Compound	Space group	Theory	Result
Ge4La2Rh3Zn	No. 115	r²SCAN	5d-projected electron count per La site in the occupied bands 2.2; centroid of the occupied La 5d PDOS (EF = 0) -2.54 eV; 4f-projected electron count per La site in the occupied bands 0.2; centroid of the occupied La 4f PDOS (EF = 0) -1.72 eV; 4d-projected electron count per Rh site in the occupied bands 8.4; centroid of the occupied Rh 4d PDOS (EF = 0) -2.52 eV
ThNi2P2	P4/nmm	r²SCAN	6d-projected electron count per Th site in the occupied bands 2.9; 5f-projected electron count per Th site in the occupied bands 0.7; centroid of the occupied Th 5f PDOS (EF = 0) -2.42 eV; 3d-projected electron count per Ni site in the occupied bands 8.8; centroid of the occupied Ni 3d PDOS (EF = 0) -2.67 eV; 3p-projected electron count per P site in the occupied bands 3.6
Ga3La4Rh	No. 25	r²SCAN	5d-projected electron count per La site in the occupied bands 2.1; centroid of the occupied La 5d PDOS (EF = 0) -1.60 eV; 4f-projected electron count per La site in the occupied bands 0.1; centroid of the occupied La 4f PDOS (EF = 0) -1.25 eV; 4d-projected electron count per Rh site in the occupied bands 8.4; centroid of the occupied Rh 4d PDOS (EF = 0) -2.43 eV
Ba3Ga2Ge3	No. 63	r²SCAN	5p-projected electron count per Ba site in the occupied bands 5.9; centroid of the occupied Ba 5p PDOS (EF = 0) -14.13 eV; 4s-projected electron count per Ga site in the occupied bands 1.2; centroid of the occupied Ga 4s PDOS (EF = 0) -6.69 eV; 4p-projected electron count per Ga site in the occupied bands 2.3; centroid of the occupied Ga 4p PDOS (EF = 0) -3.65 eV
LaYPt2Ga2	P-3m1	r²SCAN	5d-projected electron count per La site in the occupied bands 2.0; centroid of the occupied La 5d PDOS (EF = 0) -2.55 eV; 4f-projected electron count per La site in the occupied bands 0.2; centroid of the occupied La 4f PDOS (EF = 0) -1.78 eV; 4d-projected electron count per Y site in the occupied bands 2.0; centroid of the occupied Y 4d PDOS (EF = 0) -2.93 eV
Ba2PbB6O12	R-3c	r²SCAN	2p-projected electron count per B site in the occupied bands 1.1; band center ε_2p − E_VBM of occupied B states -5.54 eV; 2p-projected electron count per O site in the occupied bands 5.0; band center ε_2p − E_VBM of occupied O states -3.51 eV
Ba2F9Mg2Rb	No. 160	r²SCAN	4p-projected electron count per Rb site in the occupied bands 6.0; band center ε_4p − E_VBM of occupied Rb states -6.56 eV; 5p-projected electron count per Ba site in the occupied bands 5.9; band center ε_5p − E_VBM of occupied Ba states -8.56 eV; 2p-projected electron count per F site in the occupied bands 5.8; band center ε_2p − E_VBM of occupied F states -1.10 eV
Cs2F7Mg2Tl	No. 139	r²SCAN	2p-projected electron count per F site in the occupied bands 5.8; band center ε_2p − E_VBM of occupied F states -2.79 eV
ordered TiRhCuIn0.5Al0.5	No. 115	r²SCAN	3d-projected electron count per Ti site in the occupied bands 2.8; centroid of the occupied Ti 3d PDOS (EF = 0) -2.12 eV; 4d-projected electron count per Rh site in the occupied bands 8.4; centroid of the occupied Rh 4d PDOS (EF = 0) -2.93 eV; 3d-projected electron count per Cu site in the occupied bands 9.7; centroid of the occupied Cu 3d PDOS (EF = 0) -3.46 eV
O6PuSrY	No. 163	r²SCAN+U	2p-projected electron count per O site in the occupied bands 4.7; band center ε_2p − E_VBM of occupied O states -1.82 eV
double perovskite Ca2CoO6Re	-	r²SCAN+U	3d-projected electron count per Co site in the occupied bands 7.2; band center ε_3d − E_VBM of occupied Co states -4.10 eV; 5d-projected electron count per Re site in the occupied bands 4.1; band center ε_5d − E_VBM of occupied Re states -6.37 eV; 2p-projected electron count per O site in the occupied bands 5.1; band center ε_2p − E_VBM of occupied O states -4.71 eV
As4Cs6O28U5	No. 2	r²SCAN	5p-projected electron count per Cs site in the occupied bands 5.9; band center ε_5p − E_VBM of occupied Cs states -6.08 eV; 6d-projected electron count per U site in the occupied bands 1.7; band center ε_6d − E_VBM of occupied U states -3.23 eV; 5f-projected electron count per U site in the occupied bands 2.6; band center ε_5f − E_VBM of occupied U states -1.74 eV
C10H8AuCl2N3O3	No. 15	r²SCAN+rVV10	2p-projected electron count per N site in the occupied bands 2.8; band center ε_2p − E_VBM of occupied N states -6.50 eV; 1s-projected electron count per H site in the occupied bands 0.6; band center ε_1s − E_VBM of occupied H states -6.21 eV; 3p-projected electron count per Cl site in the occupied bands 5.4; band center ε_3p − E_VBM of occupied Cl states -2.51 eV
ScPt4	Imma	r²SCAN	3d-projected electron count per Sc site in the occupied bands 1.8; centroid of the occupied Sc 3d PDOS (EF = 0) -3.13 eV; 5d-projected electron count per Pt site in the occupied bands 9.0; centroid of the occupied Pt 5d PDOS (EF = 0) -3.42 eV
GaPt2Si2	No. 194	r²SCAN	3p-projected electron count per Si site in the occupied bands 2.6; centroid of the occupied Si 3p PDOS (EF = 0) -4.88 eV
InPd4SnZn2	No. 123	r²SCAN	5p-projected electron count per In site in the occupied bands 2.5; centroid of the occupied In 5p PDOS (EF = 0) -3.62 eV; 5s-projected electron count per Sn site in the occupied bands 1.4; centroid of the occupied Sn 5s PDOS (EF = 0) -8.52 eV; 5p-projected electron count per Sn site in the occupied bands 3.0; centroid of the occupied Sn 5p PDOS (EF = 0) -4.04 eV
LaPd2Zn3	P6/mmm	r²SCAN	5d-projected electron count per La site in the occupied bands 2.5; centroid of the occupied La 5d PDOS (EF = 0) -2.30 eV; 4f-projected electron count per La site in the occupied bands 0.2; centroid of the occupied La 4f PDOS (EF = 0) -2.32 eV; 4d-projected electron count per Pd site in the occupied bands 9.4; centroid of the occupied Pd 4d PDOS (EF = 0) -3.23 eV
AgF6RhTl	No. 149	r²SCAN	6s-projected electron count per Tl site in the occupied bands 1.9; band center ε_6s − E_VBM of occupied Tl states -2.38 eV; 6p-projected electron count per Tl site in the occupied bands 0.3; band center ε_6p − E_VBM of occupied Tl states -4.14 eV; 4d-projected electron count per Ag site in the occupied bands 9.8; band center ε_4d − E_VBM of occupied Ag states -1.20 eV
LaRhO3 (lanthanum rhodate)	No. 74	r²SCAN	5d-projected electron count per La site in the occupied bands 1.1; band center ε_5d − E_VBM of occupied La states -4.39 eV; 4f-projected electron count per La site in the occupied bands 0.2; band center ε_4f − E_VBM of occupied La states -3.24 eV; 4d-projected electron count per Rh site in the occupied bands 7.3; band center ε_4d − E_VBM of occupied Rh states -2.84 eV
CaNi4Si2	No. 136	r²SCAN	3d-projected electron count per Ni site in the occupied bands 8.9; centroid of the occupied Ni 3d PDOS (EF = 0) -2.19 eV; 3p-projected electron count per Si site in the occupied bands 3.2; centroid of the occupied Si 3p PDOS (EF = 0) -3.82 eV
Au3BiSr2	No. 69	r²SCAN	5d-projected electron count per Au site in the occupied bands 9.8; centroid of the occupied Au 5d PDOS (EF = 0) -4.43 eV; 6s-projected electron count per Bi site in the occupied bands 1.9; centroid of the occupied Bi 6s PDOS (EF = 0) -11.14 eV; 6p-projected electron count per Bi site in the occupied bands 4.3; centroid of the occupied Bi 6p PDOS (EF = 0) -2.45 eV
ordered SrPd2Sn1.5Ge0.5	No. 115	r²SCAN	4d-projected electron count per Pd site in the occupied bands 9.4; centroid of the occupied Pd 4d PDOS (EF = 0) -3.30 eV; 5s-projected electron count per Sn site in the occupied bands 1.5; centroid of the occupied Sn 5s PDOS (EF = 0) -7.52 eV; 5p-projected electron count per Sn site in the occupied bands 2.9; centroid of the occupied Sn 5p PDOS (EF = 0) -2.74 eV
BaNi2O15Sc8	No. 36	r²SCAN+U	5p-projected electron count per Ba site in the occupied bands 5.9; band center ε_5p − E_VBM of occupied Ba states -11.02 eV; 3d-projected electron count per Ni site in the occupied bands 8.2; band center ε_3d − E_VBM of occupied Ni states -2.53 eV; 3d-projected electron count per Sc site in the occupied bands 1.2; band center ε_3d − E_VBM of occupied Sc states -2.62 eV
CdF2O2Pb2	No. 12	r²SCAN+rVV10	6s-projected electron count per Pb site in the occupied bands 1.7; band center ε_6s − E_VBM of occupied Pb states -5.62 eV; 6p-projected electron count per Pb site in the occupied bands 1.1; band center ε_6p − E_VBM of occupied Pb states -2.62 eV; 4d-projected electron count per Cd site in the occupied bands 9.9; band center ε_4d − E_VBM of occupied Cd states -6.69 eV
La2Pd5Zn12	No. 166	r²SCAN	5d-projected electron count per La site in the occupied bands 2.8; centroid of the occupied La 5d PDOS (EF = 0) -2.23 eV; 4f-projected electron count per La site in the occupied bands 0.2; centroid of the occupied La 4f PDOS (EF = 0) -1.79 eV; 4d-projected electron count per Pd site in the occupied bands 9.5; centroid of the occupied Pd 4d PDOS (EF = 0) -3.22 eV
CsZnVP6O18	P1	r²SCAN+U	5p-projected electron count per Cs site in the occupied bands 6.0; band center ε_5p − E_VBM of occupied Cs states -7.10 eV; 3d-projected electron count per Zn site in the occupied bands 10; band center ε_3d − E_VBM of occupied Zn states -4.09 eV; 3d-projected electron count per V site in the occupied bands 3.0; band center ε_3d − E_VBM of occupied V states -2.15 eV
Zn2TeSe	I-42d	r²SCAN+rVV10	3d-projected electron count per Zn site in the occupied bands 10; band center ε_3d − E_VBM of occupied Zn states -6.74 eV; 5s-projected electron count per Te site in the occupied bands 1.9; band center ε_5s − E_VBM of occupied Te states -11.06 eV; 5p-projected electron count per Te site in the occupied bands 5.1; band center ε_5p − E_VBM of occupied Te states -2.27 eV
Pd6PtAu3	Pbam	r²SCAN	4d-projected electron count per Pd site in the occupied bands 9.3; centroid of the occupied Pd 4d PDOS (EF = 0) -2.28 eV; 5d-projected electron count per Pt site in the occupied bands 9.0; centroid of the occupied Pt 5d PDOS (EF = 0) -2.83 eV; 5d-projected electron count per Au site in the occupied bands 9.7; centroid of the occupied Au 5d PDOS (EF = 0) -4.01 eV
Al2LaY3	No. 26	r²SCAN	3p-projected electron count per Al site in the occupied bands 2.4; centroid of the occupied Al 3p PDOS (EF = 0) -1.54 eV
POBr3 (phosphoryl bromide)	No. 62	r²SCAN+rVV10	3p-projected electron count per P site in the occupied bands 1.7; band center ε_3p − E_VBM of occupied P states -4.67 eV; 2p-projected electron count per O site in the occupied bands 4.9; band center ε_2p − E_VBM of occupied O states -2.36 eV; 4p-projected electron count per Br site in the occupied bands 5.1; band center ε_4p − E_VBM of occupied Br states -1.63 eV
AlAuSr2	No. 38	r²SCAN	5d-projected electron count per Au site in the occupied bands 9.7; centroid of the occupied Au 5d PDOS (EF = 0) -4.92 eV; 3p-projected electron count per Al site in the occupied bands 3.1; centroid of the occupied Al 3p PDOS (EF = 0) -1.64 eV
Cl6InPaRb	No. 163	r²SCAN+rVV10	5f-projected electron count per Pa site in the occupied bands 1.8; band center ε_5f − E_VBM of occupied Pa states -1.58 eV; 3p-projected electron count per Cl site in the occupied bands 5.4; band center ε_3p − E_VBM of occupied Cl states -4.10 eV